Calculated properties

According to PET-MAD-S 1.6 (machine-learned potential), RuCoNi2Si8 (R-3m) (at 9 GPa) has a volume of 12.6 Å³/atom.

According to r2SCAN, HgZn₅S₅Se (#156) (uniaxial strain ∥ [0001]: -0.8%) has a volume of 21.0 Å³/atom.

According to EAM (force field), Ti2Mo8AlNi (P-1) (at 3 GPa) has a volume of 15.5 Å³/atom.

At the TM level, SnTiVN₄ (#36) (remark: doubtful: it includes the strain energy of another functional's geometry) shows a ΔH_f of -0.64 eV per atom.

According to PBEsol, LaY₂ScP₄ (#74) ((001) biaxial strain, ε = -1.5%) has an E(ε) − E(0) of 5.803 meV/atom and an average in-plane stress (σ_xx + σ_yy)/2 (tensile > 0) of -2.790 GPa.

At the PBEsol level, MgCr₅O₈ (#216) shows a net magnetic moment μ of 1.14 μB per atom.

At the r²SCAN0 level, Ba₃OS₂ (#164) (33% unlike-species pairs, P-3m1 ordering) shows a calculated band gap of 3.99 eV.

According to PBEsol, ordered Zn₀.₅Cd₀.₅Te (#160) has a volume of 31.0 Å³/atom.

According to PET-MAD-S 1.6 (machine-learned potential), Cs2PdH6 (Fm-3m) has a compression modulus of 12 GPa.

At the HSE06 level, LaNd₂SnO (#123) (biaxially strained by +2% in the (001) plane, cell otherwise fixed) (remark: doubtful: the run may have ended in a false, metastable or unconverged electronic or spin state) shows a net magnetic moment μ of 1.61 μB per atom.

At the CHGNet 0.3.0 (machine-learned potential) level, Fe2BiO (I41/amd) (remark: without LO-TO splitting) shows a highest-frequency Γ mode without LO–TO splitting of 440 cm^-1.

According to OFR2, ZrCu₂Si (#194) has a calculated band gap of 0.00 eV.

According to v2-sregTM, Ta2Cr (I4/mmm) (-0.5% uniaxial strain along [110]) has a calculated band gap of 0.00 eV.

According to PBEsol, Sn2InN (R3m) has a volume of 20.4 Å³/atom.

According to PBEsol, HfCr2TiN2 (Pm) (+2.25% shear strain between [100] and [010]) has a mean density of states in a window of roughly ±0.2 eV centred on E_F of 0.685 states/eV per atom, a spin polarization near the Fermi level of -10.62 %, a largest on-site spin moment of 0.648 μB, an E(ε) − E(0) of 2.271 meV/atom and a τ of 2.885 GPa.

At the r2SCAN level, ZnBi₂O₆ (#58) (remark: doubtful: two programs disagree under PBEsol) shows an optical transition energy (median) of 3.364 eV.